First-principles data

(001) tetragonal AgCu$_4$ surface (P4/nmm), 17.1 Å slab; HSE12s; average DOS within approximately ±0.2 eV of the Fermi level 0.220 states/eV per atom
(110) orthorhombic B$_2$Hf$_2$In surface (Cmmm), 9.1 Å slab; r²SCAN; average DOS within approximately ±0.2 eV of the Fermi level 0.346 states/eV per atom
(110) tetragonal Co$_4$Ni surface (I4/m), 11.6 Å slab; r²SCAN; average DOS within approximately ±0.2 eV of the Fermi level 0.809 states/eV per atom; near-E$_F$ spin polarization -71.46 %; maximum spin magnetic moment on a single atom 2.114 Bohr magnetons
(010) monoclinic Au$_6$RhZr$_2$ surface (C2/m), 3.8 Å slab; SCAN+rVV10; average DOS within approximately ±0.2 eV of the Fermi level 0.376 states/eV per atom
(010) monoclinic ordered CoSn$_{0.5}$Ge$_{0.5}$ surface (P2$_1$/c), 9.4 Å slab; r²SCAN; average DOS within approximately ±0.2 eV of the Fermi level 0.658 states/eV per atom
(100) monoclinic BCaIr surface (C2/m), 10.5 Å slab; GGA-PBEsol; average DOS within approximately ±0.2 eV of the Fermi level 0.328 states/eV per atom
tetragonal Co$_4$Mn (I4/m); BEEF-vdW; average DOS within approximately ±0.2 eV of the Fermi level 1.170 states/eV per atom; near-E$_F$ spin polarization -54.57 %; maximum spin magnetic moment on a single atom 3.030 Bohr magnetons
(100) orthorhombic CrHfSi surface (Pnma), 13.3 Å slab; BLYP; average DOS within approximately ±0.2 eV of the Fermi level 0.689 states/eV per atom; near-E$_F$ spin polarization 0.95 %; maximum spin magnetic moment on a single atom 3.155 Bohr magnetons
(100) orthorhombic Ag$_2$Au surface (Immm), 7.1 Å slab; MS0 (remark: doubtful); average DOS within approximately ±0.2 eV of the Fermi level 0.401 states/eV per atom
(10-10) hexagonal CrRh$_5$ surface (P-62m), 4.0 Å slab; r²SCAN; average DOS within approximately ±0.2 eV of the Fermi level 1.413 states/eV per atom; near-E$_F$ spin polarization 20.28 %; maximum spin magnetic moment on a single atom 2.884 Bohr magnetons
tetragonal BaCu$_2$GaS$_4$ (I-42m); r²SCAN; average DOS within approximately ±0.2 eV of the Fermi level 0.480 states/eV per atom
(101) tetragonal InPd$_4$Y$_5$ surface (P4/mmm), 10.3 Å slab; HSE; average DOS within approximately ±0.2 eV of the Fermi level 0.467 states/eV per atom
(100) tetragonal AgPd$_2$Ti$_2$ surface (P4/mbm), 3.7 Å slab; HSE; average DOS within approximately ±0.2 eV of the Fermi level 0.560 states/eV per atom
trigonal NiPd (P3m1); HISS (remark: doubtful: the run may have ended in a false, metastable or unconverged electronic or spin state); average DOS within approximately ±0.2 eV of the Fermi level 0.245 states/eV per atom; near-E$_F$ spin polarization -20.22 %; maximum spin magnetic moment on a single atom 1.260 Bohr magnetons
hexagonal CoMoP$_2$ (P6$_3$/mmc); HSE12 (remark: doubtful); average DOS within approximately ±0.2 eV of the Fermi level 0.344 states/eV per atom
(100) tetragonal Nb$_6$RhW surface (I4/mmm), 11.4 Å slab; GGA-PBEsol; average DOS within approximately ±0.2 eV of the Fermi level 1.014 states/eV per atom
(001) orthorhombic Ru$_6$TaTi$_5$ surface (Immm), 19.5 Å slab; r2SCAN+SOC; average DOS within approximately ±0.2 eV of the Fermi level 0.477 states/eV per atom
monoclinic Ag$_2$AlCu$_3$ (P2/m); SCAN+rVV10; average DOS within approximately ±0.2 eV of the Fermi level 0.265 states/eV per atom
cubic Ga$_2$NSc$_6$ (Fm-3m); SOGGA; average DOS within approximately ±0.2 eV of the Fermi level 0.860 states/eV per atom
(100) tetragonal SbZr$_2$ surface (I4/mmm), 10.2 Å slab; optB86b-vdW; average DOS within approximately ±0.2 eV of the Fermi level 1.093 states/eV per atom
Ni3Cu2 (R-3m), (10-11) surface, 6.4 Å film; optB88-vdW; average DOS within approximately ±0.2 eV of the Fermi level 1.230 states/eV per atom; near-E$_F$ spin polarization -70.43 %; maximum spin magnetic moment on a single atom 0.684 Bohr magnetons
tetragonal Au$_2$InZr$_3$ (P4/mmm); r2SCAN+SOC; average DOS within approximately ±0.2 eV of the Fermi level 0.848 states/eV per atom
(10-10) trigonal V$_2$W surface (P-3m1), 7.3 Å slab; r²SCAN; average DOS within approximately ±0.2 eV of the Fermi level 1.161 states/eV per atom
RhPd2In6 (P-3m1), (11-20) surface, 4.5 Å film; HSE (remark: doubtful); average DOS within approximately ±0.2 eV of the Fermi level 0.495 states/eV per atom
(110) tetragonal Fe$_2$MgSc$_3$ surface (P4/mmm), 11.0 Å slab; LDA (remark: doubtful: the result may owe much to the strain of another method's geometry); average DOS within approximately ±0.2 eV of the Fermi level 1.164 states/eV per atom; near-E$_F$ spin polarization -20.83 %
BaMg2Au, (001) film, about 13 Å thick (on the ordered crystal's own axes); rev-vdW-DF2; average DOS within approximately ±0.2 eV of the Fermi level 0.571 states/eV per atom
(001) monoclinic Au$_3$Ga$_2$Y surface (C2/m), 12.7 Å slab; HSE; average DOS within approximately ±0.2 eV of the Fermi level 0.381 states/eV per atom
tetragonal Ga$_2$Ir$_3$Zn (P4/mmm); r2SCAN+SOC; average DOS within approximately ±0.2 eV of the Fermi level 0.176 states/eV per atom
(110) cubic AlIrRhZn surface (F-43m), 6.3 Å slab; optB88-vdW (remark: doubtful); average DOS within approximately ±0.2 eV of the Fermi level 0.595 states/eV per atom
(110) monoclinic GePd$_5$ surface (C2/m), 13.3 Å slab; HSE; average DOS within approximately ±0.2 eV of the Fermi level 0.349 states/eV per atom
(001) orthorhombic Ge$_6$Ti$_2$V surface (C222), 6.7 Å slab; r²SCAN; average DOS within approximately ±0.2 eV of the Fermi level 0.937 states/eV per atom
hexagonal In$_3$RhSn$_2$Sr$_3$ (P-62m); r2SCAN+SOC; average DOS within approximately ±0.2 eV of the Fermi level 0.625 states/eV per atom